Cu2BeSiS4 (Aem2)
functional: hybrid DFT (HSE06)
theoretical band gap: 2.65 eV

PdIrGe (P4/nmm)
functional: DFT (PBEsol)
density of states within about 0.2 eV of the Fermi level: 0.695 states/eV per atom